First-principles data

a lone Pd ad-atom on Cu(111) was studied in r²SCAN+rVV10 (remark: this method missed its lab check on barriers), where its hopping barrier along the easiest diffusion direction equals 0.045 eV.
a lone H ad-atom on Co(0001) was studied in r²SCAN+rVV10 (remark: this method missed its lab check on barriers), where its hopping barrier along the easiest diffusion direction equals 0.178 eV.
a single Cu adatom on Mo(110) with both in-plane lattice constants reduced by 3% was studied in r²SCAN+rVV10 (remark: not checked against measurements), where its hopping barrier along the easiest diffusion direction equals 0.248 eV.
Within r²SCAN+rVV10, Ir adatom on Ir(1 ML)/Rh(111), pseudomorphic (remark: not checked against measurements; the program warned about an electronic state; the slab's magnetism may be an artefact; the added element's arrangement is assumed) is found to have a hopping barrier along the easiest diffusion direction of 0.321 eV.
Within DFT (PBEsol), a lone O ad-atom on W(110) (remark: the same calculation in r2SCAN+rVV10 missed its lab check on barriers) is found to have a hopping barrier along the easiest diffusion direction of 0.561 eV.
Within RPBE, a single Cu adatom on Ru(0001) with Pd in a quarter of its top layer (remark: not checked against measurements; the added element's arrangement is assumed) is found to have a hopping barrier along the easiest diffusion direction of 0.284 eV.
a single Si adatom on Si(111), with one H on each top Si atom was studied in DFT (PBEsol) (remark: the same calculation in r2SCAN+rVV10 missed its lab check on barriers; it has partly or wholly broken a bond of the surface), where its hopping barrier along the easiest diffusion direction equals 0.961 eV.
a lone Mo ad-atom on Ir(100) was studied in DFT (PBEsol) (remark: the same calculation in r2SCAN+rVV10 missed its lab check on barriers), where its hopping barrier along the easiest diffusion direction equals 1.366 eV and its surface exchange barrier equals 1.138 eV.
a lone W ad-atom directly on AlN(10-10), with no layer in between was studied in HSE06//r²SCAN+rVV10 (remark: the same calculation in r2SCAN+rVV10 missed its lab check on barriers; assumes that the spin changes freely along the path), where its hopping barrier along the easiest diffusion direction equals 0.295 eV.
Within RPBE, a single Ru adatom on Pd(111) (remark: the same calculation in r2SCAN+rVV10 missed its lab check on barriers; the slab's magnetism may be an artefact) is found to have a hopping barrier along the easiest diffusion direction of 0.110 eV.
Ru/W(2 ML)/Ta(110) (single adatom, pseudomorphic film) was studied in r²SCAN+rVV10 (remark: not checked against measurements; the added element's arrangement is assumed), where its hopping barrier along the easiest diffusion direction equals 0.833 eV.
Within r²SCAN+rVV10, a single Ru adatom on bare GaAs(110) (remark: this method missed its lab check on barriers; it lies within the top layers, so is no ordinary adatom; functionals disagree on its spin) is found to have a hopping barrier along the easiest diffusion direction of 0.895 eV and a hopping diffusion barrier along the second easiest direction of 1.925 eV.
Within rev-vdW-DF2, a lone tungsten adatom on otherwise adsorbate-free β-Mo2N(001) (remark: the same calculation in r2SCAN+rVV10 missed its lab check on barriers; the adatom is metastable, as it's lower once it enters or rearranges the surface) is found to have a hopping barrier along the easiest diffusion direction of 1.111 eV.
Within RPBE, a lone Nb ad-atom directly on TiN(100), with no layer in between (remark: the same calculation in r2SCAN+rVV10 missed its lab check on barriers; the program warned about an electronic state) is found to have a hopping barrier along the easiest diffusion direction of 0.332 eV.